{"formula": "LaNi8P2", "sg": "No. 12", "xc": "DFT (r2SCAN)", "plasma frequency [eV]": 3.09, "rms Fermi velocity [×10⁵ m/s]": 2.77, "resistivity times mean free path [×10⁻¹⁶ Ω m²]": 15.2, "lowest plasma frequency [eV]": 2.49, "highest plasma frequency [eV]": 3.63, "resistivity times mean free path along best axis [×10⁻¹⁶ Ω m²]": 11.8}
{"formula": "Ni2PTe2", "sg": "No. 194", "xc": "r²SCAN+rVV10", "plasma frequency [eV]": 5.03, "rms Fermi velocity [×10⁵ m/s]": 6.17, "resistivity times mean free path [×10⁻¹⁶ Ω m²]": 12.6, "lowest plasma frequency [eV]": 1.36, "highest plasma frequency [eV]": 6.09, "resistivity times mean free path along best axis [×10⁻¹⁶ Ω m²]": 8.68}
{"formula": "LaCo6Si6", "sg": "P6/mmm", "xc": "DFT (r2SCAN)", "plasma frequency [eV]": 3.55, "rms Fermi velocity [×10⁵ m/s]": 4.38, "resistivity times mean free path [×10⁻¹⁶ Ω m²]": 18.1, "lowest plasma frequency [eV]": 1.86, "highest plasma frequency [eV]": 5.57, "resistivity times mean free path along best axis [×10⁻¹⁶ Ω m²]": 7.62}
{"formula": "P2Te", "sg": "No. 12", "xc": "r²SCAN+rVV10", "plasma frequency [eV]": 4.02, "rms Fermi velocity [×10⁵ m/s]": 6.98, "resistivity times mean free path [×10⁻¹⁶ Ω m²]": 23.8, "lowest plasma frequency [eV]": 1.95, "highest plasma frequency [eV]": 5.91, "resistivity times mean free path along best axis [×10⁻¹⁶ Ω m²]": 12.9}
{"formula": "Ti2NiPt2CuZn2", "sg": "No. 115", "xc": "DFT (r2SCAN)", "plasma frequency [eV]": 2.67, "rms Fermi velocity [×10⁵ m/s]": 2.69, "resistivity times mean free path [×10⁻¹⁶ Ω m²]": 20.0, "lowest plasma frequency [eV]": 2.56, "highest plasma frequency [eV]": 2.73, "resistivity times mean free path along best axis [×10⁻¹⁶ Ω m²]": 19.7}
{"formula": "La2Co2Sn", "sg": "No. 15", "xc": "DFT (r2SCAN)", "plasma frequency [eV]": 1.35, "rms Fermi velocity [×10⁵ m/s]": 1.67, "resistivity times mean free path [×10⁻¹⁶ Ω m²]": 49.9, "lowest plasma frequency [eV]": 1.21, "highest plasma frequency [eV]": 1.49, "resistivity times mean free path along best axis [×10⁻¹⁶ Ω m²]": 43.4}
{"formula": "BaAu3Al2", "sg": "No. 63", "xc": "DFT (r2SCAN)", "plasma frequency [eV]": 3.48, "rms Fermi velocity [×10⁵ m/s]": 4.77, "resistivity times mean free path [×10⁻¹⁶ Ω m²]": 21.3, "lowest plasma frequency [eV]": 2.86, "highest plasma frequency [eV]": 3.76, "resistivity times mean free path along best axis [×10⁻¹⁶ Ω m²]": 17.4}
{"formula": "Mg2PdCu", "sg": "No. 123", "xc": "DFT (r2SCAN)", "plasma frequency [eV]": 7.80, "rms Fermi velocity [×10⁵ m/s]": 10.4, "resistivity times mean free path [×10⁻¹⁶ Ω m²]": 8.61, "lowest plasma frequency [eV]": 7.72, "highest plasma frequency [eV]": 7.84, "resistivity times mean free path along best axis [×10⁻¹⁶ Ω m²]": 8.31}